Calculated properties

LiLu2NbO6 [R3] was studied in PBEsol (remark: doubtful), where its CBM effective mass equals 2.67 m_e.
monoclinic In2AlGaSe4 [Cm, monoclinic] was studied in LDA, where its CBM effective mass equals 0.28 m_e.
tetragonal KNa2VSe4 [I-42m, tetragonal] was studied in HSE06, where its CBM effective mass equals 1.08 m_e.
tetragonal Al4P2AsSb [I-4, tetragonal] was studied in SOGGA (remark: doubtful), where its CBM effective mass equals 0.25 m_e.
NaInS2 [P-3m1] was studied in WC+SOC, where its CBM effective mass equals 0.18 m_e.
CdTl2Cl2 [I4/mmm] was studied in PBEsol, where its CBM effective mass equals 0.28 m_e.
Within r2SCAN, trigonal HfZr2O6 [P-31m, trigonal] (remark: doubtful) is found to have a CBM effective mass of 1.11 m_e.
triclinic NbSe2IBr [P-1, triclinic] was studied in rVV10, where its CBM effective mass equals 1.04 m_e.
Within r2SCAN, tetragonal NaCu2AsTe4 [I-42m, tetragonal] is found to have a CBM effective mass of 0.08 m_e.
rhombohedral Sr3Bi2O8 [R-3m, rhombohedral] was studied in HSE06, where its CBM effective mass equals 0.36 m_e.
trigonal Sc2O2Se [P-3m1, trigonal] was studied in r2SCAN, where its CBM effective mass equals 0.77 m_e.
Within PBEsol, monoclinic Mg2HgZnSeTe3 [Cm, monoclinic] is found to have a CBM effective mass of 0.06 m_e.